DFT results

At the PBEsol at r2SCAN's lattice level, Zr_In–N_O in bixbyite In2O3 (charge 0, C1 symmetry) shows a bond length N-Zr (at the defect) of 2.073 Å.